First-principles data

Compound, Symmetry, Case, Method, Result
strontium cobalt silicide (SrCoSi), "P4/nmm, #129", -, r²SCAN, formation enthalpy -0.4 eV atom⁻¹
ZnIn2SeS3, "P2/m, #10", -, "HSE06, with r2SCAN's spin-orbit correction", calculated band gap energy Eg of the photodiode material 2.38 eV
BiTeSe, C2/m, -, r²SCAN, net magnetization 0.0 μB per atom
CdGaSbS, "Pca2_1, #29", -, r2SCANh, static dielectric constant ε0 12
lithium copper aluminum selenide (LiCuAl2Se4), "I-4, #82", -, r²SCAN, formation enthalpy -1.0 eV atom⁻¹
Hf5Al2C3, R-3m, "wavelength: 633, thickness: 10", "PBEsol, from the optical spectrum", Drude plasma energy ħω_p 3.73 eV
La2O2(O2), C2/m, "temperature: 300, grain: 20", r²SCAN, lattice thermal conductivity κL in the c direction at room temperature from the phonon BTE with the r2SCAN functional 6.68 W m-1 K-1
Ta5W2 intermetallic, "R-3m, #166", -, r²SCAN, mean interband contribution to Im ε between 800 and 2500 nm 37.2; average C_abs/V of a small sphere in water (λ = 700–1350 nm) 5.5 μm² per μm³; average C_abs/V of a small sphere in water (λ = 400–700 nm) 14.0 μm² per μm³